With r²SCAN, we obtain for the (100) surface of FeB-type TiSi (Pnma) (13.1 Å film) an average DOS within approximately ±0.2 eV of the Fermi level of 0.481 states/eV per atom.
Calculations on a nanosheet of BiSbSeTe2 (R3m) (thickness of 2 layers) with PBE+D3 (remark: doubtful) yield an E_vac − E_CBM of 4.2 eV.
With GGA-PBEsol, we obtain for the AgInSn (11-20) surface (P3m1) (film thickness 8.4 Å) a workfunction of 4.2 eV.
With GGA-PBE, we obtain for ordered ZnGe0.5Si0.5N2 (Pc) a conduction-band effective mass of 0.25 m₀.